We ran RPBE on Si substituting for Al at the Σ3 (111)[11̄0] symmetric tilt grain boundary in RhAl with the CsCl structure (0.61 nm² per solute atom) (remark: not checked against measurements) and found that its segregation energy from a substitutional site in bulk RhAl (negative if bound) (most stable site) is -0.60 eV.